Calculated properties

## Sr2CrN3 (space group P-1), (001) surface, 6.0 Å film
DFT-HSE06 results
EA: 1.43 eV

## ScRbO2(110) (space group I-42d), 6.3 Å film
DFT-PBEsol results
EA: 1.64 eV

## Al2Ga3As2Sb3(100) (space group I-4m2), 6.3 Å film
DFT-r2SCAN results
remark: doubtful: the cells may differ in a second way, such as a distortion that only some of them made, so their differences needn't come from the stated change
EA: 4.77 eV

## MgCd4Se2Te3 (space group R3m), (11-20) surface, 6.7 Å film
DFT (LDA) results
EA: 3.84 eV

## AuKSe(100) (space group Cmcm), 9.7 Å film
HSE12s results
EA: 2.32 eV

## BeBaPH(11-20) (space group P3m1), 13.9 Å film
rVV10+SOC results
EA: 2.44 eV

## IrSiTe(100) (space group P2_1/c), 5.8 Å film
DFT-PBEsol results
EA: 5.14 eV

## Rb2PdH4 (space group P42/mnm), (100) surface, 5.8 Å film
HISS results
EA: 1.00 eV

## Fr2TeS2(110) (space group Cmc2_1), 6.4 Å film
DFT-HSE06 results
EA: 1.11 eV

## orthorhombic perovskite GaYO3(100), 8.3 Å film
r2SCAN+D3(BJ)-ATM results
EA: 3.17 eV

## NaF3(11-20) (space group R-3m), 7.4 Å film
TPSS results
EA: 5.60 eV

## dittmarite-type KH2MnPO5(100), 11.3 Å film
DFT-PBEsol results
remark: not the ground state
EA: 2.34 eV

## GaAgTe2(11-20) (space group R3m), 4.4 Å film
HISS+SOC results
EA: 3.48 eV

## ReTl2Br6 (space group C2/m), 2D sheet, 1 layer
r2SCAN+rVV10 results
remark: not the ground state
EA: 4.61 eV

## AuSrP(100) (space group I4_1md), 4.3 Å film
SG4 results
EA: 1.56 eV

## OsSr2H6(110) (space group Fm-3m), 8.0 Å film
AM05 results
EA: 1.36 eV

## Ruddlesden-Popper ZrBa2O4(100), 8.3 Å film
DFT-r2SCAN results
EA: 0.69 eV

## PbSn4S5 (space group I4), (100) surface, 18.3 Å film
HISS results
EA: 3.26 eV

## HfCu2Se2Te(110) (space group C2/m), 11.5 Å film
DFT-PBEsol results
EA: 4.52 eV

## Zn2BeTe3, (100)-oriented slab, about 8 Å thick ({110} on the underlying cubic axes)
DFT (LDA) results
EA: 3.51 eV

## Hg2CdSe3(010) (space group Cc), 6.5 Å film
DFT (LDA) results
EA: 4.40 eV

## CoSrSeO6(11-20) (space group P312), 7.3 Å film
DFT-PBEsol results
EA: 6.17 eV

## wurtzite-stannite ZnAg2GeS4(010), 13.9 Å film
vdW-DF2 results
EA: 4.45 eV

## monoclinic HfO2(100) (space group P2_1/c), 5.0 Å film
DFT-HSE06 results
EA: 3.15 eV
measured: HfO2 (phase not stated): electron affinity 2.5 eV